{"formula": "bond-breaking step that turns adsorbed CH3CH(CH3)CH3 into adsorbed CH3C(CH3)CH3 plus hydrogen adatom on N/Ti-terminated TiN(100)", "xc": "harmonic transition-state theory on rev-vdW-DF2", "remark": "this method missed its lab check on barriers", "log10 of the forward rate constant in s⁻¹ (200 °C)": -3.9, "log10 of the forward rate constant in s⁻¹ (300 °C)": -1.3, "log10 of the forward rate constant in s⁻¹ (400 °C)": 0.6, "log10 of the backward rate constant in s⁻¹ (300 °C, per site at unit coverages)": 8.0, "log10 of the reaction probability per collision from the gas (300 °C)": -13.2}
{"formula": "Hg3NbF6", "sg": "P-31m, no. 162", "case": "relaxed using the r2SCAN functional", "xc": "r2SCAN + Boltzmann transport with a constant mean free path", "remark": "not checked against measurements; without dispersion, so weakly bound layers or chains may lie too far apart", "transverse orbital magnetoresistance Δρ/ρ (averaged over three axes, with field times mean free path at 100 T nm) [%]": 0.80, "transverse orbital magnetoresistance Δρ/ρ (averaged over three axes, with field times mean free path at 1000 T nm) [%]": 25, "longitudinal orbital magnetoresistance Δρ/ρ (averaged over three axes, with field times mean free path at 100 T nm) [%]": 0.10, "longitudinal orbital magnetoresistance Δρ/ρ (averaged over three axes, with field times mean free path at 1000 T nm) [%]": 2.6}
{"formula": "rhombohedral YOF", "sg": "R-3m", "case": "Ta on Y's site", "xc": "HSE06", "remark": "spin-orbit coupling matters here, and is left out; less sure for a partly filled d or f shell; the host's gap may be too narrow", "transition level above valence band (+2/+1) [eV]": 4.60, "transition level below conduction band (+2/+1) [eV]": 2.03, "transition level above valence band (+1/0) [eV]": 5.10, "transition level below conduction band (+1/0) [eV]": 1.53}
{"formula": "AlH2Cl on Al/Co-terminated CoAl(110)", "xc": "detailed balance with unit sticking on rev-vdW-DF2", "remark": "this method missed its lab check on binding energies", "log10 of the desorption rate constant in s⁻¹ (200 °C)": -21.0, "log10 of the desorption rate constant in s⁻¹ (300 °C)": -14.6, "log10 of the desorption rate constant in s⁻¹ (400 °C)": -10.1}